First-principles data

We ran r2SCAN on V$_{2}$Co$_{2}$GaSb [#122] and found that its EFG V$_{zz}$ (Sb) is 2.78 ×10²¹ V/m², its antimony electric field gradient (EFG) asymmetry parameter is 0.00, its magnitude of the Sb quadrupole coupling constant is 36.5 MHz and its frequency of the uppermost Sb NQR line is 11.0 MHz.
When Ba2RuIrO6 [R-3m] is calculated with r2SCAN, the atomic volume is 13.8 Å^3/atom.
When GdYO$_{2}$Te [#107] is calculated with r2SCAN shifted to the HSE06 gap, the n$_{⊥c}$ (λ = 589 nm) is 2.85 and the c-axis refractive index at 589 nm is 2.49.
When SrZrNi2As2 [P63/mmc] is calculated with r2SCAN, the interband contribution to ε$_{2}$ at 3 eV is 8.7 and the interband contribution to ε$_{2}$ at 5 eV is 7.8.